K2CrCl4 in P4/mmm, No. 123
functional: r2SCAN+U+rVV10
net moment: 0.00 μB/atom

brannerite-type CdV2O6 in C2/m
functional: r2SCAN+rVV10
shear modulus: 50.3 GPa